DyPd2Cd (space group No. 225)
functional: a learned potential, Reuss's bound at 300 K, on a structure that the potential relaxed and DFT didn't
KR (300 K, MLIP): 105 GPa

LiBaSb (space group No. 194)
functional: PET-OMAD
isochoric thermal pressure coefficient γV (ML potential, 300 K): 1.08 MPa/K

ordered Na0.5Li0.5ZnP (space group No. 186)
functional: hybrid DFT (HSE06)
theoretical VBM–CBM gap: 1.57 eV

TiSb2O6 (space group R3)
functional: r2SCAN+rVV10
volume per atom: 12.8 Å³ per atom